Simulation summary

According to PET-MAD-S 1.6 (machine-learned potential), SnO2 (space group P42/mnm) (on the lattice of PbO2) has a minimum optical phonon frequency ω_min at the Γ point (imaginary modes negative) of 132.3 cm^-1.